HCl/a-HfO2 at 1.7 HCl adsorbed per nm², with 6.7 OH per nm² before adsorption, removal of one surface atom as H2O(g), 1.20 nm² slab cell | r2SCAN+rVV10 (remark: not checked against measurements; an upper bound; one patch of a glass that a learned potential made) | removal energy (at the easiest site found, with any ligands taken from the surface) 1.24 eV
bare TiN(100), reaction [C5H9O2]* + Ru(EtCp)2 → EtCp* + [C5H9O2]Ru(EtCp)* (Ru(EtCp)2 = bis(ethylcyclopentadienyl)ruthenium) at a full inhibitor layer of pivalic acid (bound by tBuCOOH → C5H9O2* + ½ H2; 3.9 per nm²), 1.78 nm² cell, gas at 10 Pa | transition-state theory on optB88-vdW//r2SCAN+rVV10 (remark: not checked against measurements; from a constrained structure, not a true saddle; its electronic state is in doubt; the reference layer relaxed to a lower form; with estimated vibrations) | log10 of the rate constant of the reaction from the adsorbed state in s⁻¹ (250 °C) -84.4
perfect crystal of bcc Mo, pulled normal to (112) at 0 K with the lateral lattice held and no shear, in its smallest cell, which allows no slip | DFT (PBEsol) (remark: not checked against measurements) | ideal tensile strength (the highest normal stress) 45.5 GPa
diamond cubic silicon, substitutional Al impurity next to a substitutional Al impurity, in the q = 0 charge state | DFT (r2SCAN) (remark: such values missed their lab check; one k-point can split like atoms by about 0.3 eV; the frozen core may make Si's shifts 10 to 20% too large) | initial-state Si 2p binding-energy shift from the perfect crystal (mean over 6 atoms 3.0 Å from the defect's centre) -0.36 eV | initial-state Si 2p binding-energy shift from the perfect crystal (mean over 2 atoms 4.1 Å from the defect's centre) -0.07 eV | initial-state Si 2p binding-energy shift from the perfect crystal (mean over 4 atoms 4.8 Å from the defect's centre) 0.11 eV | initial-state Si 2p binding-energy shift from the perfect crystal (mean over 2 atoms 4.9 Å from the defect's centre) 0.06 eV
amorphous Ga-Zn oxide (Ga:Zn = 5:1), O atom (bonded to 2 Ga and 2 Zn; 3.36 Å from the defect) at interstitial H (charge -1; as a hydroxyl; nearest metals Ga at 2.3 Å, Zn at 2.8 Å, Ga at 3.0 Å, Ga at 3.1 Å and Ga at 3.1 Å) | HSE06 on r2SCAN geometries (remark: such values missed their lab check; a learned potential made the glass; metals trap two of the electrons, and in HSE06 such forms are almost never as stable as charge +1) | quadrupole coupling C_Q of ¹⁷O 2.56 MHz
gaseous Al(iPr)3⁺, doublet, cation of: triisopropylaluminium | ωB97X-D3(BJ) | zero-point energy 7.590 eV
pre-reaction complex of the gas-phase ligand exchange WCl6 + AlI3 → WCl5I + AlClI2, in the singlet electronic state | r2SCAN-D4//ωB97X-D3(BJ) (remark: not checked against measurements) | enthalpy at 298 K relative to the separated reactants -49.8 kJ/mol
amorphous SiO2 surface bearing 4.1 OH groups per nm², TiCl4 adsorbed on a full inhibitor layer of acetic acid (bound by AcOH + OH* → C2H3O2* + H2O; 3.4 per nm²), 10 Pa gas pressure, 1.45 nm² cell | transition-state theory on rev-vdW-DF2//r2SCAN+rVV10 (remark: not checked against measurements; one patch of a glass that a learned potential made; the slab has a lower form; with estimated vibrations) | log10 of the equilibrium fractional coverage by the intact molecule, ignoring reactions (250 °C) -7.2
4H-silicon carbide, Al incorporated on the Si sublattice next to an O interstitial defect, 4H polytype, charge -1, Cs symmetry, local vibrational mode: the only one, an asymmetric C-O-Si stretch | DFT (r2SCAN) | share of the mode's kinetic energy (on the defect's O) 0.65 | share of the mode's kinetic energy (on a C 1.42 Å from the defect's O) 0.26 | share of the mode's kinetic energy (on a Si 1.60 Å from the defect's O) 0.06 | angle of the motion from the c axis (for the defect's O) 68 degrees
the reaction Ru(C6H6)(tmm)(g) + 2 N2H4(g) → Ru(s) + C6H6(g) + 4 HCN(g) + 5 H2(g), tmm: trimethylenemethane | r2SCAN+rVV10//rev-vdW-DF2 (remark: this method missed its lab check, putting depositions too far uphill) | electronic reaction energy 3.89 eV | reaction free energy with each gas at 1 bar (200 °C) -2.10 eV | reaction free energy with each gas at 1 bar (300 °C) -3.07 eV | reaction free energy with each gas at 1 bar (400 °C) -4.06 eV
Ni(PF3)3 adsorbate on the Ni/Si-terminated NiSi(111) facet | rev-vdW-DF2 | net Bader charge on the adsorbate -0.23 e | work function change on adsorption (one adsorbate per 1.54 nm²) 0.19 eV | highest harmonic wavenumber of the adsorbate 849 cm-1
a-SiBCN containing 8 at.% H (Si28B24N54C8H10 cell), one triplet O2 molecule, at the minimum-energy site of one simulation cell, centre 3 Å from the closest atom of the guest-free glass, closest contact O···H = 2.60 Å | PBE0-D3(BJ) on r2SCAN+rVV10 geometries (remark: not checked against measurements; the glass is a bond-switching model; the search can miss sites where the gas takes an electron or reacts) | solution energy (from the free gas, negative if bound) -0.25 eV
Al(acac)Cl adsorbed on Al/Rh-terminated RhAl(110), acac: acetylacetonate | rev-vdW-DF2 | shortest bond from adsorbate Al to surface Rh 2.48 Å | shortest bond from adsorbate Al to surface Al 2.75 Å | shortest bond from adsorbate C to surface Rh 2.25 Å | shortest bond from adsorbate O to surface Al 1.87 Å | longest C-C bond length within the adsorbate 1.52 Å | longest Al-O bond length within the adsorbate 1.87 Å
the reaction SiHCl* → SiCl* + H* on Si-terminated HfSi(210) (axes b < c < a) | rev-vdW-DF2 (remark: not checked against measurements) | reaction energy (each species adsorbed separately) 0.19 eV
(Zn, Hf)-codoped w-AlN with Zn on 16.7% and Hf on 16.7% of cation sites, (0001) film, equibiaxial strain +1%, one SQS realization, cell contents Al32Zn8Hf8N48 | DFT (r2SCAN) (remark: the same calculation in r2SCAN+rVV10 missed its lab check) | electromechanical coupling kt² 15.6 %
ring cleavage of surface-bound cyclo[CCHCH(O)CHCHCH] to give the open-chain species CHCHCHCCHCHO* on Ir(111) | RPBE//rev-vdW-DF2 | activation barrier from the adsorbed reactant 0.96 eV
polar orthorhombic (Pca21) ZrO2 with Si on 3.12% of the cation sites and uncompensated vacancies on 3.12% of the O sites, stress-free, one quasi-random Zr31SiO62 cell, uniform polarization reversal with the polar and spacer layers swapping roles | HSE06 on r2SCAN+rVV10 geometries | calculated band gap (at the transition state) 1.94 eV
reaction SiI4* → SiI3* + I* on Si-terminated ZrSi2(021) (axes c < a < b) | optB88-vdW//rev-vdW-DF2 (remark: not checked against measurements) | reaction energy (each species adsorbed separately) -1.13 eV
amorphous Si3N4 with 4.3×10¹⁴ cm⁻² NH2 and 4.3×10¹⁴ cm⁻² NH, reaction [C2H3O2]* + Hf(OiPr)4 → OiPr* + [C2H3O2]Hf(OiPr)3 (Hf(OiPr)4 = tetraisopropoxohafnium) at a full inhibitor layer of acetic acid (bound by AcOH + NH2* → C2H3O2* + NH3; 4.3 per nm²), in-plane cell area 1.16 nm² | ωB97M-V//r2SCAN+rVV10 (remark: not checked against measurements; its edge-sharing tetrahedra may be unusually reactive; one patch of a glass that a learned potential made; the slab has a lower form) | transition-state energy (relative to the separated reactants) 0.95 eV | reaction energy (from the separated reactants to the adsorbed products) -0.35 eV | reaction energy (from the separated reactants to the separated products) -0.39 eV
third transition state in the aqueous cleavage of the Si-Si bond of Si(GeH3)(SiH3)(OH)-SiH3 (a cluster model of SiGe) by OH⁻, 3 further explicit waters, etchant at 1 mol/L, associative path; at this point: H transfer | B3LYP-D4/C-PCM | Si-Si distance (bond to the leaving group) 4.030 Å | magnitude of the imaginary frequency 1039 cm-1
W (tungsten) in Im-3m, #229, Si solute substituting for W at the screw dislocation with Burgers vector 1/2⟨111⟩, b = 1/2⟨111⟩, line direction ⟨111⟩, defect spacing of 8.2 Å along the line | DFT (PBEsol) | distance from Si to its nearest atom (in the bulk) 2.73 Å | Löwdin charge of Si (in the bulk) -0.27 e
unsupported 8-cation-layer (101) slab cleaved from ferroelectric o-Hf0.5Zr0.5O2 (Pca21), Ps along c, interleaved Hf and Zr atomic layers, double-sided H2O adsorption, 3 per side per 37 Å² cell | PBEsol on r2SCAN+rVV10 geometries (remark: the same calculation in r2SCAN+rVV10 missed its lab check; includes the effect of the field from its faces' net charge; it may have no barrier to the lower form; only metastable) | energy change from the bare film (per H2O taken up, negative if favorable) -1.402 eV
gaseous tetrakis(isocyanato)silane (Si(NCO)4), O atom (bonded to C; one of 4 alike), single molecule in vacuum | RPBE ΔSCF on r2SCAN+rVV10 geometries | core-level O 1s binding energy (from the vacuum level, calibrated to one measured line) 539.94 eV | core-level O 1s binding-energy shift (relative to O bonded to 2 H in gaseous H2O) 0.04 eV
amorphous InGaZnO4 of low density (4.75 g/cm³), In atom (bonded to 5 O; 3.51 Å from the defect) at interstitial H (charge -1; as a hydroxyl; nearest metals In at 2.6 Å, Zn at 2.7 Å, In at 2.7 Å, Ga at 3.0 Å and Ga at 3.1 Å) | HSE06 on r2SCAN geometries (remark: such values missed their lab check, which had only other elements; a learned potential made the glass; metals trap two of the electrons, and in HSE06 such forms are almost never as stable as charge +1) | quadrupole coupling C_Q of ¹¹⁵In 99 MHz